DFT results

1. tetragonal PbSnF4: LDA (remark: doubtful: it includes the strain energy of another functional's geometry) enthalpy of formation -2.44 eV/atom
2. rock-salt ZnO (Fm-3m): PBEsol calculated band gap 0.66 eV [expt.: ZnO (P63mc): band gap = 3.35 eV (300 K)]
3. RbCoMnF6 (C2/m): PBE+U unit cell dimension a 12.82 Å, unit-cell edge length b 7.300 Å, length of lattice vector c 7.779 Å, β (conventional cell) 127.2 °
4. K3Sb (P63/mmc, #194): r2SCAN unit cell dimension a 6.076 Å, length of lattice vector c 10.77 Å, ρ_calc 2.305 g/cm³, average nearest-neighbor distance ⟨d_NN⟩ 3.546 Å [expt.: a = 6.03, c = 10.69 Å (α), density = 2.35 g/cm³ (Na3As type)]